a-InGaZnO<sub>4</sub> cooled at a rate of 3 × 10¹² K/s, O atom (bonded to 1 In and 2 Ga; 3.29 Å from the defect) at an O vacancy holding one H (charge +1; as H on metal; the missing O was bonded to 2 In and 1 Ga; nearest metals Ga at 1.9 Å, In at 2.0 Å, In at 2.4 Å, Ga at 3.3 Å and Zn at 3.4 Å) by r2SCAN meta-GGA (remark: not checked against measurements; a learned potential made the glass; without the cell's charged background, about 0.2 eV higher per unit of positive charge; with the core hole its sign may differ) → initial-state O 1s binding-energy shift (relative to its element's mean in the defect-free film) 0.20 eV, initial-state O 1s binding-energy shift (relative to the same atom without the defect) 0.07 eV